Nb<sub>5</sub>Ru<sub>3</sub>Cd<sub>8</sub>O<sub>28</sub> [C2] was studied in r²SCAN, where its largest site-resolved magnetic moment equals 1.42 Bohr magnetons, its magnetic polarization J equals 0.00 T and its energy of the lowest non-ferromagnetic order relative to the ferromagnetic state equals -58 meV per magnetic atom.
Within r²SCAN, FeRhAl2 [Pmmn] (remark: the magnetic order is undecided) is found to have a largest site-resolved magnetic moment of 2.62 Bohr magnetons, a magnetic polarization J of 0.53 T, a modulus of the electron spin polarization P(E<sub>F</sub>) of 14 % and an energy of the lowest non-ferromagnetic order relative to the ferromagnetic state of 3 meV per magnetic atom.
BaSr5As3 [P-1] was studied in r²SCAN (remark: the magnetic order is undecided), where its largest site-resolved magnetic moment equals 0.08 Bohr magnetons, its magnetic polarization J equals 0.02 T and its modulus of the electron spin polarization P(E<sub>F</sub>) equals 19 %.
Sc<sub>6</sub>Ge [Pbcm] was studied in r²SCAN, where its largest site-resolved magnetic moment equals 0.59 Bohr magnetons, its magnetic polarization J equals 0.00 T, its modulus of the electron spin polarization P(E<sub>F</sub>) equals 0.00 % and its energy of the lowest non-ferromagnetic order relative to the ferromagnetic state equals -11 meV per magnetic atom.
Within r2SCAN+U, Li2WTcO6 [R3] is found to have a largest site-resolved magnetic moment of 1.57 Bohr magnetons, a magnetic polarization J of 0.00 T and an energy of the lowest non-ferromagnetic order relative to the ferromagnetic state of -55 meV per magnetic atom.
Within r2SCAN+U, Ni<sub>7</sub>Cu<sub>2</sub>O<sub>12</sub> [C2/m] is found to have a largest site-resolved magnetic moment of 1.66 Bohr magnetons, a magnetic polarization J of 0.00 T and an energy of the lowest non-ferromagnetic order relative to the ferromagnetic state of -95 meV per magnetic atom.
CuMn<sub>4</sub>Li<sub>3</sub>P<sub>4</sub> [P4/nmm] was studied in r²SCAN, where its largest site-resolved magnetic moment equals 3.80 Bohr magnetons, its magnetic polarization J equals 0.00 T and its energy of the lowest non-ferromagnetic order relative to the ferromagnetic state equals -508 meV per magnetic atom.
Within r2SCAN+rVV10, MnTiSc<sub>3</sub>P<sub>5</sub> [P3m1] (remark: the magnetic order is undecided) is found to have a largest site-resolved magnetic moment of 3.62 Bohr magnetons, a magnetic polarization J of 0.26 T, a modulus of the electron spin polarization P(E<sub>F</sub>) of 10 % and an energy of the lowest non-ferromagnetic order relative to the ferromagnetic state of 3 meV per magnetic atom.
YPtTiTe5 [P-3m1] was studied in r2SCAN+rVV10 (remark: the magnetic order is undecided), where its largest site-resolved magnetic moment equals 0.20 Bohr magnetons, its magnetic polarization J equals 0.00 T, its modulus of the electron spin polarization P(E<sub>F</sub>) equals 17 % and its energy of the lowest non-ferromagnetic order relative to the ferromagnetic state equals 0.0 meV per magnetic atom.
Within r²SCAN, In<sub>3</sub>Tl<sub>4</sub>Co<sub>3</sub> [Im-3m] is found to have a largest site-resolved magnetic moment of 1.53 Bohr magnetons, a magnetic polarization J of 0.00 T, a modulus of the electron spin polarization P(E<sub>F</sub>) of 0.00 % and an energy of the lowest non-ferromagnetic order relative to the ferromagnetic state of -42.1 meV per magnetic atom.
Within r²SCAN, Ru2CrSi [Fm-3m] is found to have a largest site-resolved magnetic moment of 2.24 Bohr magnetons, a magnetic polarization J of 0.00 T and an energy of the lowest non-ferromagnetic order relative to the ferromagnetic state of -71 meV per magnetic atom.
Within HSE, V<sub>2</sub>Mg<sub>3</sub>O<sub>5</sub> [C2/m] is found to have a largest site-resolved magnetic moment of 2.18 Bohr magnetons, a magnetic polarization J of 0.00 T and an energy of the lowest non-ferromagnetic order relative to the ferromagnetic state of -222 meV per magnetic atom.
Within r²SCAN, PtNi<sub>4</sub>Co<sub>3</sub> [P4/mmm] is found to have a largest site-resolved magnetic moment of 2.11 Bohr magnetons, a magnetic polarization J of 1.21 T, a modulus of the electron spin polarization P(E<sub>F</sub>) of 60 % and an energy of the lowest non-ferromagnetic order relative to the ferromagnetic state of 105 meV per magnetic atom.
CoPd5CuGaS2 [I-4m2] was studied in r²SCAN (remark: the magnetic order is undecided), where its largest site-resolved magnetic moment equals 1.90 Bohr magnetons, its magnetic polarization J equals 0.19 T, its modulus of the electron spin polarization P(E<sub>F</sub>) equals 11 % and its energy of the lowest non-ferromagnetic order relative to the ferromagnetic state equals 9 meV per magnetic atom.
Within r²SCAN, RuCo<sub>2</sub>O<sub>4</sub> [Imm2] is found to have a largest site-resolved magnetic moment of 2.35 Bohr magnetons, a magnetic polarization J of 0.00 T and an energy of the lowest non-ferromagnetic order relative to the ferromagnetic state of -18 meV per magnetic atom.
Ti2Mn3Fe [P63/mmc] was studied in r²SCAN, where its largest site-resolved magnetic moment equals 2.21 Bohr magnetons, its magnetic polarization J equals 0.00 T and its modulus of the electron spin polarization P(E<sub>F</sub>) equals 0.00 %.